When the band of the torsion of OH bonded to Si (one mode per cell) at the reacting site after the step O-H* + SiMe3(NMe2) → O-SiMe3* + HNMe2 on α-quartz SiO2(0001) with 9.7 geminal silanols per nm² (1.4 nm² cell) is calculated with rev-vdW-DF2 (remark: not checked against measurements; the product may have lower forms; less sure, as it couples to atoms that were held), the IR intensity per cell from the dynamic dipole normal to the surface is 10 km/mol.